Calculated properties

DFT-r2SCAN gives the (010) surface of WZrSi2 (Pmc21) (14.9 Å film) a work function of 3.43 eV. DFT-r2SCAN predicts that a neutral Si-on-Co antisite in LaCoSi (P4/nmm) (24-atom cell, from the pure elements) (remark: doubtful: it includes the strain energy of another functional's geometry) has a defect formation enthalpy ΔHf of 0.92 eV.